Simulation summary

formula & system & theory & remark & ionisation energy [eV] \\
\hline
GeBi$_2$Te$_4$ & sheet, +1% uniaxial strain along the shortest lattice vector & DFT-r2SCAN & doubtful & 4.77 \\
PbI$_2$ & sheet, strained +1% along both in-plane axes & DFT-PBE & - & 6.50 \\